* dissociative electron attachment to gas-phase Pt(OAc) giving OAc⁻ and Pt: ωB97M-V//ωB97X-D3(BJ) (remark: not checked against measurements; a ground state's spin is unsure) thermochemical reaction threshold ΔE(0 K) -0.16 eV
* gas-phase dissociative electron attachment e⁻ + SnMeF3 → SnMeF2⁻ + F: B2GP-PLYP-D3(BJ)//ωB97X-D3(BJ) (remark: not checked against measurements) thermochemical reaction threshold ΔE(0 K) 1.96 eV
* polar Pca2₁ HfO2 with cation-site fractions of 6.25% Sc and 3.12% W, stress-free, one quasi-random Hf29Sc2WO64 cell, single domain, axis 1 the long one and 3 along the polarization as counted from fluorite: LDA (remark: not checked against measurements) d33 -2.5 pm/V, d31 -2.0 pm/V, d32 -1.8 pm/V, d15 -2.0 pm/V, d24 7.6 pm/V, film piezoelectric modulus d33,f under substrate clamping, along c -3.77 pm/V
* 3-layer stack of GaSe in AbbA CaaC AccA stacking, sites lettered from the bottom, anions in capitals: LDA (remark: not checked against measurements) unit-cell parameter frozen at the single-layer value 3.706 Å, dipole potential step (upper vacuum relative to lower vacuum) 30.1 mV, P_2D (out of plane, positive upward) 0.267 pC/m
* aqueous species NbOF4(H2O)⁻, distorted octahedral, singlet: ωB97M-V/SMD//B3LYP-D4 with no outer waters smallest Nb–F Wiberg bond index (WBI) 0.61, maximum Nb–F Wiberg bond index 0.62, Wiberg bond order between Nb and the oxo ligand 1.78, Nb–OH2 Wiberg bond index 0.16
* amorphous InGaZnO4 of low density (4.75 g/cm³), O atom (bonded to 2 In and 1 Ga at 1.90 to 2.20 Å), defect-free, quenched sample 8: r2SCAN (remark: such values missed their lab check; a learned potential made the glass) C_Q (e²qQ/h) of ¹⁷O 5.26 MHz, η_Q 0.66
* 2-cation-layer brookite TiO2(100) slab in vacuum, indexed on a 9.2 × 5.4 × 5.1 Å cell, bare: r²SCAN on r²SCAN+rVV10 geometries (remark: not checked against measurements; these methods wrongly put other TiO2 phases below rutile) bulk transformation energy from rutile (P42/mnm) to the polymorph from which the slab was cut -28.7 meV per cation
* amorphous HfO2 film surface with an areal OH density of 6.7/nm², reaction O-H* + HfCp2Me2 → O-Hf(C5H5)2Me* + CH4 (HfCp2Me2 = bis(cyclopentadienyl)dimethylhafnium) at a full inhibitor layer of butanethiol (bound by BuSH + OH* → C4H9S* + H2O; 3.3 per nm²), 1.19 nm² cell: r²SCAN+rVV10 (remark: not checked against measurements; a surface atom is drawn up, over an unknown barrier; one patch of a glass that a learned potential made) reaction energy from the separated reactants to the adsorbed products -0.43 eV
* gaseous Sn(OtBu), name: (tert-butoxo)tin: binary-encounter-Bethe (BEB) theory on Hartree-Fock orbitals with an ωB97M-V threshold (remark: not checked against measurements) total electron-impact ionization cross section Q_ion(50 eV) 15.6 Å², total electron-impact ionization cross section Q_ion(70 eV) 16.3 Å², total electron-impact ionization cross section Q_ion(100 eV) 15.6 Å², total electron-impact ionization cross section Q_ion(200 eV) 12.2 Å², total electron-impact ionization cross section Q_ion(500 eV) 7.11 Å², total electron-impact ionization cross section Q_ion(1000 eV) 4.29 Å²
* non-polar orthorhombic HfO2 (space group Pbcn) co-doped with 12.5 cat.% In and 12.5 cat.% Nb, stress-free, one quasi-random Hf24In4Nb4O64 cell: HSE06 on r²SCAN+rVV10 geometries (remark: not checked against measurements) ΔE relative to the polar Pca2_1 phase -45.4 meV per formula unit
* β-Si3N4(0001) with 6.0 NH2 and 6.0 NH per nm², N atom (in C6H18N3Ti; bonded to 2 C and Ti; one of 3 alike) of the adsorbed product of the step N-H* + Ti(NMe2)4 → N-Ti(NMe2)3* + HNMe2, coverage 0.67 per nm²: r²SCAN+rVV10 (remark: the product may have lower forms) internuclear distance of the nitrogen-carbon bond 1.44 Å, internuclear distance of the nitrogen-titanium bond 1.91 Å, vertical distance above the highest heavy atom of the adsorbate-free surface 2.8 Å
* zinc blende GaN with Zn on 25% of the cation sites and Si on 25% of the cation sites, stress-free, one quasi-random Ga24Zn12Si12N48 cell: LDA (remark: not checked against measurements) ΔE relative to wurtzite -5.4 meV per formula unit
* Al substituting for one Si atom at a depth of 4.5 Å in Si-terminated IrSi(011), axes b < a < c: rev-vdW-DF2 Al z-coordinate relative to the top atoms of the clean slab (positive towards vacuum) -4.49 Å, off-center displacement of Al 0.03 Å, r(Al–nearest Ir) 2.47 Å, r(Al–nearest Si) 2.72 Å, partial charge on Al from Bader analysis 2.02 e, largest atomic displacement in the host lattice 0.10 Å
* α-cristobalite SiO2(101) with 4.9 single silanols per nm², band of the scissor of CH2 bonded to two C (mixed with the antisymmetric deformation of CH3 bonded to O; antisymmetric deformation of CH3 bonded to C; 2 modes per cell) at the reacting site after the step O-H* + Si(nPr)(OMe)3 → O-Si(nPr)(OMe)2* + MeOH, 1.6 nm² cell: PBEsol (remark: not checked against measurements; the product may have lower forms) I_IR per cell (E ⊥ surface) 1.1 km/mol
* monoclinic ZrO2 (P21/c), N-on-O substitution neighboring interstitial H (N_O–H_i), charge +2, on the O site with 3 Zr at 2.05 to 2.16 Å: r2SCAN (remark: such values missed their lab check, which had only other elements) initial-state Zr 3d BE shift vs. the perfect crystal (avg. of 2 atoms, 2.4 Å from defect center) 0.30 eV, Zr 3d XPS binding energy shift from the pristine host (initial-state approximation, one atom 2.8 Å away from the defect center) 0.52 eV, Zr 3d XPS binding energy shift from the pristine host (initial-state approximation, one atom 3.2 Å away from the defect center) 0.42 eV, Zr 3d XPS binding energy shift from the pristine host (initial-state approximation, one atom 3.3 Å away from the defect center) 0.28 eV, Zr 3d XPS binding energy shift from the pristine host (initial-state approximation, one atom 3.6 Å away from the defect center) 0.48 eV
* cubic BP, Cr-on-B substitution (Cr_B), neutral, 3 unpaired electrons, 1e20 defects/cm³, 300 K, relaxation-time approximation: r²SCAN + T-matrix and Boltzmann transport (remark: this method missed its lab check; leaves out scattering by the defect's spin or reorientation; rough, as its electronic state depends on the k-points) phonon frequency at 50% cumulative lattice thermal conductivity 7.3 THz, phonon mean free path at 50% cumulative thermal conductivity 49 nm
* the gas-phase dissociative electron attachment e⁻ + SiCl(NH2)3 → SiCl(NH2)2⁻ + NH2: CCSD(T)//ωB97X-D3(BJ) (remark: not checked against measurements) thermochemical reaction threshold ΔE(0 K) 3.20 eV
* a single Co adatom at an A step (with a square microfacet) of Cu(111): transition-state theory on PBEsol with r²SCAN+rVV10's prefactor (remark: the same calculation in r2SCAN+rVV10 missed its lab check on barriers; the prefactor is assumed, and may be tenfold off) per-path rate constant for interlayer exchange down the step at 25 °C 2.1e+07 s⁻¹, per-path rate constant for interlayer exchange down the step at 100 °C 2e+08 s⁻¹, per-path rate constant for interlayer exchange down the step at 250 °C 2.7e+09 s⁻¹, per-path rate constant for interlayer exchange down the step at 400 °C 1.1e+10 s⁻¹
* zinc blende SiC, Mg-on-Si substitution (Mg_Si), in its lowest form at each charge: r2SCAN (remark: not checked against measurements) algebraically smallest eigenvalue of P_ij, the elastic dipole tensor, in the 0 charge state (positive if the crystal expands) 8.2 eV, P_2 (q = 0), elastic dipole tensor eigenvalue with P_1 ≤ P_2 ≤ P_3 (positive for expansion) 8.8 eV, P_1 in the 0 charge state (elastic dipole principal values ordered P_1 ≥ P_2 ≥ P_3, positive for dilatation of the crystal) 14.4 eV
* Si28B24N54C8H10 model of amorphous SiBCN with 8 at.% hydrogen, reaction B-N + HF → B-F + H-N of one molecule with one B-N bond, at one 1.51 Å bond picked as typical, with the attacked B bonded to 2 N and 1 C, and the leaving N to 1 B and 2 Si at angles of 124° and 140° to the bond, with the molecule beside it, before it reacts: r²SCAN+rVV10 (remark: the glass is a bond-switching model) Bader charge on B at the site of attack 2.19 e, Bader effective charge of the departing N atom -2.26 e, partial charge (Bader) on the molecule's F -0.80 e, Bader charge on the transferred H atom 0.74 e
* am-In2O3, O atom (bonded to 4 In; to 3 In without the defect; 3.32 Å from the defect) at interstitial H (charge +1; as a hydroxyl; nearest metals In at 2.5 Å, In at 2.6 Å, In at 2.7 Å, In at 2.7 Å and In at 2.7 Å): LAK on r²SCAN geometries (remark: such values missed their lab check; a learned potential made the glass; the sign means little, as η is near 1) C_Q (e²qQ/h) of ¹⁷O 3.06 MHz
* Cu substituting for Ru at the Σ5 (310)[001] symmetric tilt grain boundary in CsCl-type RuAl, one solute atom per 0.84 nm²: RPBE (remark: not checked against measurements) minimum segregation energy over all sites, relative to a substitutional site in bulk RuAl (negative if bound) -0.05 eV
* HfZrO4 (Pc), vacancy of O, on the O site with 2 Hf + 1 Zr neighbours at a mean 2.11 Å, net spin 0 μB at charge +2 and 1 μB at charge +1: DD-r²SCAN (remark: the host also self-traps holes; such values missed their lab check) free-to-bound emission linewidth at 0 K (hole capture in charge state +1) 0.51 eV
* scission of SiCH2CHCH2* into CH2CHCH2* and Si* on an Si-terminated CoSi2(111) surface: optB88-vdW//rev-vdW-DF2 (remark: the same calculation in rev-vdW-DF2 missed its lab check) activation energy from the adsorbed reactant 0.49 eV
* anatase TiO2 co-doped with 1 La and 1 Sb on Ti sites per 8 formula units, lowest arrangement found, stress-free, space group P1, the ideal anatase cell's axes a ≤ b: LDA (remark: not checked against measurements; the cell is polar, so this may be a frozen ferroelectric's response; includes local shifts around the defects) P_ion (formal charges) 11.5 μC/cm2
* cubic Al3Sc (Pm-3m), random distribution of interstitial hydrogen, 5.8 per 100 lattice sites, begun on the site that a learned potential chose, atoms at rest, averaged over directions: LDA + Kubo-Greenwood on PBEsol geometries (remark: not checked against measurements; the interstitials may not be on their most stable site; another site could change it twofold or more) ρ_res 20.4 μΩ·cm, residual resistivity per unit defect concentration 3.5 μΩ cm per % of sites
* Al(acac)(CH3)/Ru(0001), acac: acetylacetonate: RPBE//rev-vdW-DF2 (remark: the same calculation in rev-vdW-DF2 missed its lab check) E_f (vs. Al(s), CH4(g), H2O(g), H2(g)) 4.88 eV
* Σ75 (7-51)[11-2] symmetric tilt grain boundary in rock-salt MgO: PBEsol (remark: not checked against measurements) work of separation 1.81 J/m2
* monoclinic P21/c Hf0.5Zr0.5O2 co-doped with Ga (9.38%) and V (9.38%) on the cation sublattice, stress-free, one quasi-random Hf13Zr13Ga3V3O64 cell: r²SCAN+rVV10 average Born effective charge of Ga 3.46 e, average Born effective charge of Hf 5.25 e, average Born effective charge of Zr 5.34 e, average Born effective charge of V 5.43 e, average Born effective charge of O -2.57 e
* gas-phase reaction e + AuBr → Au⁺ + Br + 2e: PBE0-D3(BJ)//ωB97X-D3(BJ) (remark: not checked against measurements) thermochemical reaction threshold ΔE(0 K) 11.88 eV
* Y-doped wurtzite Zn0.67Mg0.33O with Y on 8.33% of cation sites and charge-compensating vacancies on 4.17% of cation sites, stress-free, one quasi-random Zn26Mg16Y4O48 cell, uniform polarization reversal through the layered hexagonal structure: LDA (remark: includes an atom's hop to another site) P_s along c (ΔP/2) 80.4 μC/cm2
* monoclinic (P21/c) Hf0.5Zr0.5O2 with Gd on 12.5% of the cation sites and compensating vacancies on 3.12% of the O sites, clamped to the polar phase's (001) plane at 0% biaxial strain, in its own lowest orientation, one quasi-random Hf14Zr14Gd4O62 cell: LDA (remark: not checked against measurements) average clamped static dielectric constant 18.1, zero-frequency out-of-plane permittivity, strain-clamped, with the long axis along the film normal and an in-plane twofold axis 15.7, ε_∞ (mean) 5.03, smallest principal value of ε_r^S (static) 15.5, intermediate principal static κ at fixed strain 18.9, largest principal static dielectric constant at fixed strain 19.8